{"formula": "TiGaAl2", "sg": "P4/mmm", "case": "(111) surface", "xc": "r²SCAN", "E_vac − E_F [eV]": 4.38}
{"formula": "tetragonal Bi2DyO4Cl", "sg": "P4/mmm", "xc": "r²SCANh", "crystallographic density D_x [g/cm3]": 8.52, "decomposition energy (negative if stable) [meV per atom]": -86}
{"formula": "monoclinic RbCs2Te3", "sg": "C2/m", "xc": "HSEsol", "mean atomic volume [Å3/atom]": 47.4}
{"formula": "Al2MnO4 spinel", "sg": "Fd-3m", "xc": "r²SCAN+rVV10", "crystallographic density D_x [g/cm3]": 4.20, "decomposition energy (negative if stable) [meV per atom]": -23, "atomization energy per atom [eV per atom]": 6.17, "observed": "density 4.078 g/cm³ (galaxite, spinel, 298 K, X-ray diffraction)"}
{"formula": "tetragonal Ti2PbSrO6", "sg": "P4/mmm", "xc": "r²SCAN", "G [GPa]": 110, "Young modulus [GPa]": 276}
{"formula": "cubic TlZr3N", "sg": "Pm-3m", "case": "(111) slab", "xc": "r²SCAN", "specific surface energy [J/m2]": 1.60}
{"formula": "triclinic V2MgO6", "sg": "P-1", "case": "(120) slab", "xc": "r²SCAN+U", "remark": "perhaps lowered by a distortion", "specific surface energy [J/m2]": 0.67}
{"formula": "rhombohedral GaZn2Cu5Sc2", "sg": "R-3m", "case": "no spin", "xc": "r²SCAN", "mean atomic volume [Å3/atom]": 14.0}
{"formula": "orthorhombic HgMg2SeS2", "sg": "Cmc21", "case": "temperature: 300, mass of: Hg, mass: 112.4", "xc": "Boltzmann equation in r²SCAN+rVV10, with Hg's mass set to 112.4", "share of κ_lat due to interband phonon tunnelling at room temperature (r2SCAN, Boltzmann equation, mass substitution on one element) [%]": 7.64, "Γ_4ph/Γ_total of heat-carrying phonons at room temperature (r2SCAN, BTE, mass of one element changed) [%]": 23.6, "phonon MFP at 50% κ_L accumulation at room temperature from the r2SCAN BTE with the atomic mass of one element modified [nm]": 21.8, "a-axis lattice thermal conductivity κ_lat at room temperature with mass substitution on one element (r2SCAN, phonon BTE) [W/(m·K)]": 1.65, "b-direction κ_ph at room temperature from the Peierls–Boltzmann equation at the r²SCAN level, with one element assigned a different atomic mass [W/(m·K)]": 2.07, "lattice thermal conductivity along the c axis at room temperature (BTE, r2SCAN, one element's mass modified) [W/(m·K)]": 2.77}
{"formula": "trigonal CuTmTe2", "sg": "P3m1", "case": "(10-13) slab", "xc": "r²SCAN", "specific surface energy [J/m2]": 0.33}
{"formula": "FeAlSi", "sg": "Cmce", "xc": "r²SCAN", "magnetic moment [Bohr magnetons per atom]": 0.00}
{"formula": "tetragonal MnMg2F6", "sg": "P42/mnm", "case": "temperature: 300, grain: 20", "xc": "r²SCAN+U+rVV10", "relative weight of four-phonon processes in the scattering of heat-conducting phonons at room temperature (r2SCAN+U Boltzmann transport) [%]": 10.4, "phonon mean free path at 50% cumulative lattice thermal conductivity at room temperature (BTE, r2SCAN+U) [nm]": 15.7}
{"formula": "tetragonal Ni4Sc4Ge7", "sg": "I4/mmm", "xc": "r²SCAN", "mean interband contribution to Im ε between 800 and 2500 nm": 37.3, "average 700–1350 nm optical absorption per particle volume for a small spherical nanoparticle in water [μm² per μm³]": 5.6, "average 400–700 nm optical absorption per particle volume for a small spherical nanoparticle in water [μm² per μm³]": 14.5}
{"formula": "tetragonal NiMg3O4", "sg": "I4/mmm", "xc": "r²SCAN+U", "G [GPa]": 128, "Young modulus [GPa]": 310}
{"formula": "rhombohedral CdCN2", "sg": "R-3m", "case": "temperature: 300, grain: 20, mass of: Cd, mass: 24.3", "xc": "Boltzmann equation in the hybrid HSE06, with Cd's mass set to 24.3", "average κ_L at room temperature (HSE06 BTE, one element's mass modified) [W/(m·K)]": 7.56, "maximum directional κ_lat at room temperature from the phonon BTE with HSE06 force constants and an artificial mass for one element [W/(m·K)]": 10.23, "lattice thermal conductivity along the least conductive direction at room temperature (BTE, HSE06, atomic mass of one element changed) [W/(m·K)]": 6.22, "HSE06 BTE anisotropy factor of κ_lat (max/min over directions) at room temperature with the mass of one atomic species changed": 1.64, "isotopically pure κ_lat at room temperature (orientational average, phonon BTE, HSE06, mass substitution on one element) [W/(m·K)]": 7.58, "mean relative phonon linewidth at room temperature (BTE, HSE06, one element's mass changed) [%]": 3.69}
{"formula": "tetragonal MgCu2SiTe4", "sg": "I-42m", "xc": "HSEsol", "electronic part of the relative permittivity (ε_el)": 8.13, "lowest zone-center optical phonon frequency [1/cm]": 50, "ω_max(Γ) with LO–TO splitting [1/cm]": 389}